Calculated properties

CsWCl5 (C2/m, #12) by r2SCAN+rVV10 → total magnetic moment per atom 0.00 μ_B/atom
NaScO2 (I4_1/amd, #141) by HSE06 → calculated smallest valence-to-conduction band separation at the same k-point 5.36 eV, density ρ 3.67 g/cm³, energy relative to the most stable decomposition products 86 meV per atom
Rb2US4 (I4/mmm, #139) by r2SCAN+rVV10 → total magnetic moment per atom 0.00 μ_B/atom
Mg2SBr2 (R-3m, #166) by r2SCAN+rVV10 → formation energy per atom -1.70 eV/atom